## K2ZnO2 in Ibam
r2SCAN+rVV10 results
formation energy: -1.5 eV atom⁻¹

## rhombohedral SrHgSe$_2$ in R$\bar{3}$m, rhombohedral
r²SCAN results
volumetric mass density: 4.80 g cm⁻³
ΔE vs. competing phases: 89 meV per atom
cohesion energy: 3.06 eV atom⁻¹

## cesium lutetium gold bromide Cs2LuAuBr6 in Fm-3m
G0W0 from r2SCAN (with r2SCAN's spin-orbit coupling added) results
calculated E$_g$^dir (G0W0+SOC): 3.72 eV
calculated direct QP gap minus fundamental QP gap (G_0W_0, SOC included): 0.47 eV

## I-copper tungsten selenide
HSEsol results
average volume per atom: 24 Å³ per atom

## TlSe-type thallium indium ditelluride
HSEsol results
calculated energy gap: 0.8 eV
measured: band gap 0.86 eV (indirect)

## cubic Hf$_6$Rh$_7$Al$_{16}$ in Fm$\bar{3}$m, cubic
r²SCAN results
volumetric mass density: 8.10 g cm⁻³
ΔE vs. competing phases: -30 meV per atom
cohesion energy: 5.47 eV atom⁻¹
DOS at the Fermi level: 0.55 per eV per atom

## orthorhombic BiSCl (bismuth sulfide chloride) in Pnma, orthorhombic
GGA-PBE results
magnetic moment per atom: 0.0 μB per atom

## tetragonal Mn$_8$Al$_9$Si$_7$ in P4mm, tetragonal
r²SCAN results
volumetric mass density: 5.05 g cm⁻³
ΔE vs. competing phases: 31 meV per atom
cohesion energy: 4.07 eV atom⁻¹
DOS at the Fermi level: 0.38 per eV per atom